* amorphous In-Ga-Zn oxide (In:Ga:Zn = 2:1:2), In atom (bonded to 5 O; 3.46 Å from the defect) at interstitial H (charge +1; as a hydroxyl; nearest metals Zn at 2.4 Å, Zn at 2.5 Å, In at 2.8 Å, Ga at 3.0 Å and In at 3.1 Å): DFT (r2SCAN) (remark: not checked against measurements; a learned potential made the glass; without the cell's charged background, about 0.2 eV higher per unit of positive charge; with the core hole its sign may differ) initial-state contribution to the In 1s binding energy shift from the average over In atoms in the defect-free film 0.18 eV, initial-state In 1s core-level binding energy shift relative to the same atom in the defect-free structure -0.02 eV